| compound | space group | case | theory | remark | result |
|---|---|---|---|---|---|
| Nb₅Se₄ | I4/m | substitutional Pb on the Nb site (7-fold site), 1 out of 15 | DFT (PBEsol) | - | N(E) within ~0.4 eV of E_F 0.534 states/eV per atom |
| BiO₈SbV₂ | Pnc2 | - | DFT (PBEsol) | - | V/N 13 A^3/atom |
| Sr2Pt4PdGa3 | P-4m2 | Cd substituting for Ga (8-fold site), 1 in 12 | DFT-LDA | - | N(E) within ~0.4 eV of E_F 0.426 states/eV per atom |
| S₆Y₅(010) slab | C2/m | thickness t = 17.3 Å | DFT-LDA | doubtful: it includes the strain energy of another functional's geometry | γ_surf 1.7 J/m^2 |
| Au₅Ba₄Ge₃ | Cm | neutral Ge vacancy (next to 3 Au and 1 Ge), calculated in a cell of 36 atoms | hybrid DFT (HSE06) | - | N(E) within ~0.4 eV of E_F 0.291 states/eV per atom |
| Ca2LaNi | P4mm | (110) surface, 10.0 Å film | DFT (PBEsol) | - | γ_surf 0.6 J/m^2 |
| AuBi₂Sb | R3̄m | neutral Bi vacancy, 28-site supercell, all Δμ = 0 relative to the elemental phases | MACE-MPA-0 (machine-learned potential) | - | defect formation enthalpy ΔH_f 1.1 eV |
| Bi₂Sb₂Sc₂Te₉ | Cm | atomically thin sheet, N = 2 layers | vdW-DF-cx | - | VBM depth below vacuum 5.0 eV |